Calculated properties

Task: estimate the PET-OMat-S (machine-learned potential) result for Ru₃Co₂Cu (space group Amm2) (remark: without LO-TO splitting).
Answer: highest Γ-point phonon frequency 268 cm-1

Q: What does PET-OMat-S (machine-learned potential) give for WCrFeAl (space group F-43m) (remark: without LO-TO splitting)?
A: The highest Γ-point phonon frequency is 345 cm-1.

Q: What does PET-OMAD-S (machine-learned potential) give for Mg₃Y₄Bi (space group R3̄m) (remark: without LO-TO splitting)?
A: The highest Γ-point phonon frequency is 217 cm-1.

Q: What does SevenNet-0 (machine-learned potential) give for InCuGa₂O₄ (space group P6̄m2) (remark: without LO-TO splitting)?
A: The highest Γ-point phonon frequency is 675 cm-1.

Task: estimate the PBEsol result for TiNi₄Cu₃ (space group I4/mmm) (remark: without LO-TO splitting).
Answer: highest Γ-point phonon frequency 290 cm-1

Q: What does PBEsol give for La₃As₂S (space group P3̄m1) (remark: without LO-TO splitting)?
A: The highest Γ-point phonon frequency is 230 cm-1.

Task: estimate the PBEsol result for Pt5PdZn4 (space group P4/mmm) (remark: without LO-TO splitting).
Answer: highest Γ-point phonon frequency 223 cm-1

Task: estimate the PBEsol result for VNiGa (space group I4mm) (remark: without LO-TO splitting).
Answer: highest Γ-point phonon frequency 268 cm-1

Q: What does SevenNet-0 (machine-learned potential) give for ZrPdSn (space group P6₃/mmc) (remark: without LO-TO splitting)?
A: The highest Γ-point phonon frequency is 172 cm-1.

Q: What does PET-OMat-S (machine-learned potential) give for YScPt₂ (space group Fm3̄m) (remark: without LO-TO splitting)?
A: The highest Γ-point phonon frequency is 206 cm-1.

Task: estimate the PBEsol result for TiV₂Mn (space group Immm) (remark: without LO-TO splitting).
Answer: highest Γ-point phonon frequency 307 cm-1

Task: estimate the PBEsol result for Pt₂Au₂Cu₃ (space group P1̄) (remark: doubtful: it relaxed to a cell whose proportions differ from the given one's by over 8%; without LO-TO splitting).
Answer: highest Γ-point phonon frequency 222 cm-1